First-principles data

At the HSE06 hybrid DFT level, N on S's site in AgPbAsS3 in P21/c (site 4e at 0.38 0.72 0.64) shows a charge-state transition level (1+/0) referenced to the VBM of 0.12 eV, a charge-state transition level (1+/0) under the CBM of 1.96 eV, a charge-state transition level (0/1-) referenced to the VBM of 0.33 eV and a charge-state transition level (0/1-) under the CBM of 1.75 eV. According to r²SCAN+rVV10, IrSr2Ba in Cmcm, orthorhombic has a centre-to-centre layer separation in the crystal of 7.10 Å and a shortest distance between atoms in adjacent layers of 4.47 Å. According to HSE06 hybrid DFT, the (11-20) face of Zn2Sr2Sb2O in P6_3/mmc, hexagonal (top layer Zn2Sr2Sb2O, then Zn2Sr2Sb2O, from the bulk band edges) has an electron affinity χ of 2.7 eV. At the HSE06 hybrid DFT level, Nb(i) in monoclinic aluminum niobate shows a charge-state transition level (2+/1+) referenced to the VBM of 3.70 eV, a charge-state transition level (2+/1+) under the CBM of 0.97 eV, a charge-state transition level (1+/0) referenced to the VBM of 4.11 eV and a charge-state transition level (1+/0) under the CBM of 0.56 eV.